DFT results

## tetragonal MgHg2 (I4/mmm, no. 139), (101) slab, 10.5 Å thin film
PBE+D3(BJ) results
remark: doubtful: it includes the strain energy of another functional's geometry
surface energy: 0.8 J/m2

## orthorhombic MnWSi2 (Amm2, no. 38), (010) slab, 9.0 Å thin film
PET-OMat-S (machine-learned potential) results
surface energy: 2.2 J/m2

## orthorhombic TiNbO4 (Cmmm, no. 65), (010) slab, 10.0 Å thin film
r2SCAN meta-GGA results
surface energy: 0.7 J/m2

## orthorhombic TaNbN2 (Imm2, no. 44), (100) slab, 7.4 Å thin film
WC results
remark: doubtful: it includes the strain energy of another functional's geometry
surface energy: 3.4 J/m2